{"compound": "CaCrO4", "space_group": "Cmcm", "method": "r²SCAN", "static dielectric constant": 8.2}